Computed values

Crystal	Symmetry	System	Method	Remark	Result	observed
half-Heusler CoSbZr(1 1 0) surface	F4̄3m, #216	10.8 Å thin film	r2SCAN	-	conduction band minimum below the vacuum level 3.9 eV	-
Ga₅InN₆	Cm, #8	substitutional oxygen impurity at the nitrogen site (site 1 of 6), on 1 of 18 sublattice sites	PBE	-	substitution energy E_sub -1.6 eV	-
Nb₂O₅	P2₁/m, #11	sheet, thickness 1 layer	PBE+D3(BJ)	-	conduction-band effective mass 0.74 m_e	-
ilmenite-type O₃TiZn(0001) surface	R3̄, #148	13.8 Å thin film	PET-OMat-S (machine-learned potential)	-	γ_surf 0.5 J/m2	-
ordered Si₀.₂₅Ge₀.₇₅	Cmcm, #63	-	PBEsol	-	mean atomic volume 22 Å3/atom	-
zincblende CdS(1 1 0) surface	-	12.4 Å thin film	PBE	-	conduction band minimum below the vacuum level 4.4 eV	CdS (P63mc): electron affinity 4.5 eV (approximate value)
ordered Zr₀.₅Ti₀.₅N(101̄0) surface	R3̄m, #166	4.5 Å thin film	LDA	-	γ_surf 3.2 J/m2	-
ordered Sc₀.₅Al₀.₅N	R3̄m, #166	neutral interstitial hydrogen atom, relative to the pure elements, supercell of 28 atoms	r2SCAN	doubtful: it includes the strain energy of another functional's geometry	E_f 2.4 eV	-
zincblende GaN(1 1 0) surface	F4̄3m, #216	7.9 Å thin film	LDA	-	conduction band minimum below the vacuum level 4.5 eV	GaN (P63mc): electron affinity 4.1 eV
ordered CdTe₀.₅Se₀.₅	P4̄m2, #115	-	BLYP+D3(BJ)+SOC	-	mean atomic volume 31 Å3/atom	-
CdCu₂Li	P6₃/mmc, #194	-	PET-MAD-S 1.6 (machine-learned potential)	-	E_f 0.0 eV atom⁻¹	-
Ge₂Sb₂Se₅	P3̄m1, #164	sheet, thickness 1 layer	r2SCAN+rVV10	-	energy of cleavage 0.3 J/m2	-
ordered PbS₀.₅Se₀.₅(112̄0) surface	R3̄m, #166	4.2 Å thin film	revPBE	-	conduction band minimum below the vacuum level 3.0 eV	-
Pt3S3TeSe2	-	sheet	HSE06@PBE	doubtful	conduction band minimum below the vacuum level 3.8 eV	-
C₃Nb₃Ta	R3m, #160	substitutional tungsten impurity at the tantalum site, on 1 of 4 sublattice sites	PBE	-	electronic DOS in a window of about ±0.4 eV centered on the Fermi energy 0.390 states/eV per atom	-
fluorite-type CoSi₂(1 1 1) surface	Fm3̄m, #225	6.1 Å thin film	PW91	doubtful: it includes the strain energy of another functional's geometry	γ_surf 1.4 J/m2	-